{"compound": "two-layer pseudowollastonite (CaSiO3)", "method": "DD-RSH-CAM", "calculated energy band gap [eV]": 8.92}
{"compound": "SbI3Br2Cl6", "space_group": "P-1, triclinic", "method": "hybrid DFT (HSE06)", "calculated energy band gap [eV]": 1.81}
{"compound": "GaAsO4", "space_group": "P2/c, monoclinic", "method": "DFT (r2SCAN)", "calculated energy band gap [eV]": 2.45}
{"compound": "Rh7Sn", "space_group": "Fm-3m", "method": "DFT (r2SCAN)", "calculated energy band gap [eV]": 0.00}
{"compound": "CuAu-ordered GaAlAs2", "space_group": "P-4m2", "method": "hybrid DFT (HSE06)", "calculated energy band gap [eV]": 1.84}
{"compound": "In4As3P", "space_group": "P-43m", "method": "hybrid DFT (HSE06)", "calculated energy band gap [eV]": 0.66}
{"compound": "SnPN3", "space_group": "P21, monoclinic", "method": "hybrid DFT (HSE06)", "calculated energy band gap [eV]": 3.65}
{"compound": "TiGe2O6", "space_group": "P42/mnm", "method": "r2SCAN+U", "calculated energy band gap [eV]": 2.18}